r²SCAN+rVV10 gives the etch step (*Ge)2GeF2 + HF(g) → (*Ge)GeF3 + *GeH (HF breaking the Ge-Ge back bond; once the site has reacted with 1 F2) on Ge(100)-(2×1), with one F on each dimer atom (1.28 nm² cell) a Ge-F distance at the transition state (a bond that the reaction forms) of 2.27 Å, a Ge-H distance at the transition state (a bond that the reaction forms) of 2.45 Å, a fluorine–hydrogen separation in the transition state for the bond that breaks of 0.95 Å, a scissile Ge–Ge bond length in the transition-state geometry of 3.93 Å and a ν_imag(TS) (lower bound) of 271 1/cm.
r²SCAN+rVV10 predicts that the etch step (*Si)2(*SiH)GeF + HF(g) → (*Si)(*SiH)GeF2 + *SiH (HF breaking the Ge-Si back bond) on Si0.5Ge0.5(100)-(2×1), with one H on each dimer atom (at a site where one Ge atom starts bonded to F at 1.76, Si at 2.40, Si at 2.41, Si at 2.45 Å, 1.22 nm² cell) (remark: one random arrangement of the alloy) has an interatomic Ge-F distance in the activated complex (bond made by the reaction) of 2.03 Å, an interatomic Si-H distance in the activated complex (bond made by the reaction) of 1.87 Å, an interatomic F-H distance in the activated complex (bond cleaved by the reaction) of 1.11 Å, an interatomic Ge-Si distance in the activated complex (bond cleaved by the reaction) of 2.97 Å and a lower bound on ν‡, the imaginary frequency at the saddle point of 622 1/cm.
r²SCAN+rVV10 gives the etch step (*Si)GeHCl2 + HF(g) + H2O(g) → *SiH + GeHCl2F(g) + H2O(g) (HF breaking the last Ge-Si back bond, with H2O as the proton's relay) on Si(111), with one H on each top Si atom (1.15 nm² cell) a Ge-F distance at the transition state (a bond that the reaction forms) of 1.82 Å, a O-H distance at the transition state (a bond that the reaction forms) of 1.01 Å, a Si-H distance at the transition state (a bond that the reaction forms) of 2.04 Å, a fluorine–hydrogen separation in the transition state for the bond that breaks of 1.59 Å, an oxygen–hydrogen separation in the transition state for the bond that breaks of 1.11 Å and a germanium–silicon separation in the transition state for the bond that breaks of 2.83 Å.